When the reaction CH3NH* → CH2NH* + H* on Ni-terminated δ-Ni2Si(100) (axes b < a < c) is calculated with RPBE//rev-vdW-DF2, the energy barrier for the surface reaction from the adsorbed initial state is 1.04 eV.

When the reaction Hf(NMe2)4 → HfC8H24N4(H)* (in which the surface's O-H bond parts, with what it took from the surface in brackets; Hf(NMe2)4 = tetrakis(dimethylamido)hafnium) at a full inhibitor layer of methoxytrimethylsilane (bound by SiMe3(OMe) + H* → SiC3H9* + CH4O; 2.5 per nm²), less one molecule per cell, on amorphous HfO2 with 6.7×10¹⁴ OH/cm² (A = 1.19 nm², P = 10 Pa) is calculated with transition-state theory on r²SCAN+rVV10 (remark: not checked against measurements; from a constrained structure, not a true saddle; one patch of a glass that a learned potential made; with estimated vibrations), the log10(A / s⁻¹) for the reaction from the adsorbed state at 250 °C is 9.9 and the log10 of the first-order rate constant for reaction of the adsorbed species, in s⁻¹, at 250 °C is 7.1.

We ran r²SCAN + T-matrix and Boltzmann transport on C on O's site in wurtzite ZnO [P63mc] (neutral, 2 unpaired electrons, 1e20 defects/cm³) (remark: this method missed its lab check; leaves out scattering by the defect's spin or reorientation; the change in the bonds probably reaches beyond the atoms calculated) and found that its average phonon-defect scattering rate at 1.5 THz due to the mass difference only is 0.0029 ns⁻¹, its average phonon-defect scattering rate at 2 THz due to the mass difference only is 0.0089 ns⁻¹, its average phonon-defect scattering rate at 3 THz due to the mass difference only is 0.072 ns⁻¹ and its average phonon-defect scattering rate at 4 THz due to the mass difference only is 0.066 ns⁻¹.

We ran PW6B95-D3(BJ)//ωB97X-D3(BJ) on the gas-phase ligand exchange Rh(acac)3 + AlH3 → RhH(acac)2 + AlH2(acac) (acac: acetylacetonate) (remark: not checked against measurements) and found that its molar reaction enthalpy ΔrH at T = 298 K is -202.5 kJ mol⁻¹.

We ran harmonic transition-state theory on rev-vdW-DF2 on dissociation of adsorbed SiHCl3 into SiHCl2* and Cl* on Si-terminated TaSi2(10-12) (remark: this method missed its lab check on barriers; a lower path, on which other bonds change too, may exist) and found that its log10 of the forward rate constant in s⁻¹ at 200 °C is 7.3, its log10 of the forward rate constant in s⁻¹ at 300 °C is 8.1, its log10 of the forward rate constant in s⁻¹ at 400 °C is 8.7, its log10 of the site-normalized backward rate constant in s⁻¹ at unit coverages, 300 °C is 0.2 and its base-10 logarithm of the reactive sticking coefficient at 300 °C is -4.7.

We ran HSE06 on Ge on Si's site next to N on Si's site in diamond cubic Si [Fd-3m] (in its lowest form at each charge) and found that its formation energy relative to the unstrained crystal at -1.5% hydrostatic volume strain, defect charge 0 is -165 meV, its formation energy relative to the unstrained crystal at +1.5% hydrostatic volume strain, defect charge 0 is 154 meV, its change in defect formation energy at -2% biaxial strain in the (001) plane, most favorable orientation, charge state 0 is -308 meV, its change in defect formation energy at +2% biaxial strain in the (001) plane, most favorable orientation, charge state 0 is 230 meV, its ΔE_form (-1% strain, uniaxial stress ∥ [110], q = 0, most stable orientation) is -122 meV and its ΔE_form (+1% strain, uniaxial stress ∥ [110], q = 0, most stable orientation) is -1 meV.

When gaseous MgH(NHMe) (name: hydrido(methylamido)magnesium) is calculated with binary-encounter-Bethe (BEB) theory on Hartree-Fock orbitals with an ωB97M-V threshold (remark: not checked against measurements), the ionization rate constant Kiz for Maxwellian electrons at Te = 2 eV is 5.4e-16 m³/s, the ionization rate constant Kiz for Maxwellian electrons at Te = 3 eV is 3.3e-15 m³/s, the ionization rate constant Kiz for Maxwellian electrons at Te = 5 eV is 1.7e-14 m³/s and the ionization rate constant Kiz for Maxwellian electrons at Te = 10 eV is 7.5e-14 m³/s.

When interstitial oxygen in amorphous indium zinc oxide (In:Zn = 1:1) (at a site where it rests at charge 0 as a peroxide ion, with O bonded to Zn at 2.04 Å, In at 2.19 Å, In at 2.21 Å, and O bonded to Zn at 2.16 Å, In at 2.23 Å, Fermi level at the conduction band minimum, against ½O2) is calculated with HISS (remark: a learned potential made the glass; not checked against measurements, and a related check on crystals missed; a single hole may be bound too weakly; one site in one model), the defect formation energy E^f[X^q] for q = -1 is -0.12 eV.

We ran ωB97M-V//PBE0-D3(BJ) on gaseous Fe(CO)4(thf) (thf: tetrahydrofuran) and found that its electronic ground-state spin multiplicity is 1.

We ran rev-vdW-DF2 on cyclo[CCHCHCHCH](ads) + O(ads) → cyclo[CCCHCHCH](ads) + OH(ads) on Mo(110) (remark: not checked against measurements) and found that its surface reaction energy ΔE, each adsorbate in its own cell is 0.57 eV.

When a surface Si atom (bonded to Si and Ge, and to 2 O of the adsorbate; 1.3 Å below the adsorbate-free surface's top heavy atom) beside reacted H2O2 (split into O (on Si), OH (on Si) and H2O (with OH from the slab, with no bond to the surface)) on Si0.5Ge0.5(100), with OH on each dimer's Si and H on its Ge, on alternate sides of the row (coverage 0.82 per nm²) is calculated with HSE06 ΔSCF on r²SCAN+rVV10 geometries (remark: one random arrangement of the alloy; other products may be lower), the Si 2p3/2 core-level binding energy (CLBE, from the surface's pre-adsorption vacuum level, aligned to one measured peak) is 105.41 eV and the Si 2p3/2 relative binding energy (substrate line set to zero) is 1.68 eV.

When the ligand transfer F* + Sn(acac)2 → acac* + SnF(acac), which hands acac to a top Al atom (originally bonded to 3 O and 3 F) on fluorinated alpha-Al2O3(0001), 15.3 F/nm² (1.37 nm² surface cell) is calculated with r²SCAN+rVV10, the length of the newly formed O-Al bond in the product is 1.80 Å.

We ran r²SCAN + T-matrix and Boltzmann transport on a substitutional vanadium impurity in carbon [#227] (neutral charge state, 1 unpaired electron, defect concentration 1 × 10²⁰ cm⁻³) (remark: this method missed its lab check; leaves out scattering by the defect's spin or reorientation; rough, as its electronic state depends on the k-points) and found that its mean phonon relaxation rate due to defect scattering at 4 THz is 4.2 ns⁻¹, its mean phonon relaxation rate due to defect scattering at 6 THz is 790 ns⁻¹, its mean phonon relaxation rate due to defect scattering at 8 THz is 79 ns⁻¹, its mean phonon relaxation rate due to defect scattering at 12 THz is 100 ns⁻¹, its mean phonon relaxation rate due to defect scattering at 16 THz is 200 ns⁻¹ and its mean phonon relaxation rate due to defect scattering at 24 THz is 120 ns⁻¹.

When a manganese substitutional on hafnium in hafnium zirconate [#7] (total magnetization (μB): 4 for q = -1, 5 for q = -2) is calculated with HSE06 (remark: from an extrapolated curve; such barriers missed their lab check, and real ones can be far lower), the classical electron capture barrier at charge -1 from the configuration coordinate diagram is 0.33 eV.

When PCl3 on a clean germanium (100) surface, p(2×2) reconstruction with asymmetric (buckled) dimers (coverage 0.78 per nm², reacted: split into PCl2 (on Ge) and Cl (on Ge), 1 P-Cl bond opened) is calculated with r²SCAN+rVV10 (remark: this method missed its lab check; other products may be lower), the reactive chemisorption energy, gas-phase reference (negative = exothermic) is -2.40 eV.

When D022-TiGa3 [I4/mmm] (averaged over orientations, single crystal with fully diffuse surfaces) is calculated with PBEsol + a Boltzmann size-effect model (remark: not checked against measurements; its bulk resistivity comes from a calculation that missed its lab check), the resistivity of a 5 nm wide square wire at 295 K is 39.1 μΩ-cm, the resistivity of a 10 nm wide square wire at 295 K is 25.1 μΩ-cm, the resistivity of a 20 nm wide square wire at 295 K is 18.1 μΩ-cm and the resistivity of a 50 nm wide square wire at 295 K is 14.0 μΩ-cm.

When the gas-phase dissociation PdCp → Pd + Cp is calculated with B2GP-PLYP-D3(BJ)//ωB97X-D3(BJ) (remark: not checked against measurements; a structure keeps a stray imaginary mode), the bond dissociation energy at 0 K is 1.89 eV.

When wurtzite ZnO containing 8.33 at.% beryllium relative to total cations ((0001) film, -3% biaxial strain, one Zn44Be4O48 SQS, single-domain) is calculated with r2SCAN (remark: not checked against measurements), the stiffness matrix element C11 is 228 GPa, the stiffness matrix element C12 is 141 GPa, the stiffness matrix element C13 is 126 GPa, the stiffness matrix element C33 is 293 GPa and the stiffness matrix element C44 is 36 GPa.

We ran scalar-relativistic LDA on the isolated neutral Li–Xe diatomic system (b = 0 trajectory on the lowest electronic state found, as a function of relative translational energy) (remark: not checked against measurements) and found that its r_min at 1 eV is 2.075 Å, its r_min at 3 eV is 1.786 Å, its r_min at 10 eV is 1.452 Å, its r_min at 30 eV is 1.124 Å, its r_min at 100 eV is 0.790 Å and its r_min at 300 eV is 0.553 Å.

When Al4Ca [#139] (off-stoichiometric, +0.2 at.% Ca) is calculated with RPBE + dilute-defect thermodynamics (remark: the same calculation in r2SCAN missed its lab check on diffusion in compounds; a lower path may exist), the effective Ea of diffusion by the Ca vacancy mechanism at 300 °C, basal plane, sum of formation and migration energies is 4.42 eV, the Arrhenius activation energy of D⊥c for the Al antisite-vacancy pair at 300 °C, including defect formation and migration is 5.84 eV, the in-plane (⟂ c) effective diffusion activation energy at 300 °C, divacancy mechanism, including formation and migration terms is 3.65 eV and the Q_eff (E_f + Em) for diffusion via Ca interstitials, ⊥ c, 300 °C is 3.36 eV.

We ran B3LYP-D4/C-PCM on the transition state of the second step of aqueous silicon–nitrogen bond cleavage by HF in the silicon nitride model compound Si(NH2)2F–NHSiH3 (2 further explicit waters, etchant at 1 mol/L, associative path; at this point: Si-O forms and 2 H transfers) and found that its Si-N bond distance (bond to the leaving group) is 1.772 Å, its imaginary frequency magnitude is 954 cm⁻¹, its forming Si–O bond distance is 2.045 Å and its angle between the incoming and leaving groups at the reaction center is 173 °.

We ran r²SCAN on r²SCAN+rVV10 geometries on the reaction Si-CH3 + H2O → Si-OH + CH4 of one molecule with one Si-CH3 bond in hydrogenated a-SiCN containing 39 atom % H (Si36N22C28H54 supercell) (for one 1.86 Å Si–C bond selected for low transition-state energy, attacked Si coordinated by 3 N and 1 C, leaving C by 3 H and 1 Si, at 109°, 112° and 113° to the breaking bond) (remark: not checked against measurements; the glass is a bond-switching model) and found that its ΔE(free molecule + empty glass → pre-reaction complex) is -0.23 eV.

We ran ωB97M-V/SMD//B3LYP-D4 with 12 explicit outer waters on the solution-phase equilibrium C2H4NO2⁻ + [Cd(H2O)7]²⁺ ⇌ [Cd(C2H4NO2)(H2O)4]⁺ + 3 H2O (solvent: water) (ligand, in any protonation state: glycinate) (remark: this method missed its lab check; the method's mean absolute error on like measurements is 1.8 log units) and found that its binding constant expressed as log10 K at 25 °C is 6.1 and its standard Gibbs energy of reaction (ΔrG°) at 25 °C is -35.0 kJ mol⁻¹.

When MoOF4 adsorbed on a full inhibitor layer of aniline (bound by aniline → C6H6N* + ½ H2; 4.5 per nm²), less one molecule per cell, on pristine TiN(100) (A = 1.78 nm², P = 10 Pa) is calculated with transition-state theory on r²SCAN+rVV10 (remark: not checked against measurements; with estimated vibrations), the log10(equilibrium coverage) of the molecularly adsorbed species at 400 °C, as a fraction of sites and with reactions neglected is 0.0.